Task: estimate the r²SCAN result for O5Sn3V [Pmmn].
Answer: crystallographic density D_x 5.86 g/cm^3, formation energy ΔE_cp relative to the most competing phases 38 meV/atom and E_coh per atom 4.98 eV per atom

Q: What does r²SCAN+U give for AsFe2O5 [P2_1/c]?
A: The E_f is -1.6 eV per atom.

Task: estimate the r²SCAN result for a (101) slab of Co2La [I4_1/amd].
Answer: E_surf 1.3 J m-2

Q: What does r²SCAN, by a search for non-collinear orders give for Mn3ReN4 [P-43m]?
A: The total magnetic moment allowing for noncollinear order is 0.00 μB per formula unit.

Q: What does r²SCAN give for TiTa3N6 [Ia-3]?
A: The largest local moment is 0.43 Bohr magnetons, the μ_0M is 0.07 T, the unsigned degree of spin polarisation at E_F is 75 % and the lowest energy among non-FM spin configurations, referenced to FM is 7 meV per magnetic atom.

Task: estimate the PET-MAD, harmonic, on a structure that the potential relaxed and DFT didn't result for MoNb2O6 [Pbcn].
Answer: lowest Γ-point optical phonon frequency from a machine-learned potential (negative if imaginary) 48 cm⁻¹, MLIP highest zone-center phonon frequency without the non-analytical correction 767 cm⁻¹, MLIP-predicted frequency of the softest cell-doubling mode (negative for an unstable mode) 26 cm⁻¹, imaginary soft-mode frequency from an ML potential (most negative value, 0 if none) 0 cm⁻¹, MLIP maximum phonon frequency 767 cm⁻¹ and ⟨ω_ph⟩ (ML potential) 340 cm⁻¹

Q: What does GGA-PBEsol give for Al8Ga6IrMgSc16 [Fm-3m]?
A: The G is 40 GPa and the elastic modulus (E) is 104 GPa.

Task: estimate the r²SCAN result for a (01-2) slab of Nb4S6Te2Ti [P-1].
Answer: E_surf 0.3 J m-2